DFT results

compound	space group	functional	wavelength of the reflectance dip [nm]	minimum reflectance of the dip [%]
AgTiHf2N	P4/mmm, No. 123	DFT-r2SCAN	480	47
Bi3Ba4O10	I4/mmm, No. 139	DFT-r2SCAN	680	1
Pd4TiSc	Cmcm, No. 63	DFT-r2SCAN	550	49
Ga6PdSr	P4/mmm, No. 123	DFT-r2SCAN	610	56
ZnZr12Mg3	P4/mmm, No. 123	DFT-r2SCAN	440	51
Pt9Ti2Sc	P4/mmm, No. 123	DFT-r2SCAN	440	61
InPd2Pr2	P4/mbm, No. 127	DFT-r2SCAN	410	45
AgNbHf	P4/nmm, No. 129	DFT-r2SCAN	410	50
CuKTeSe3	P2_1/m, No. 11	r²SCAN+rVV10	470	41
BaW16O42(P2O7)2	C2/m	r²SCAN+U	560	4
Eu2O2Te	I4/mmm, No. 139	DFT-r2SCAN	610	5
PrLi3Sb2	P-3m1, No. 164	DFT-r2SCAN	520	36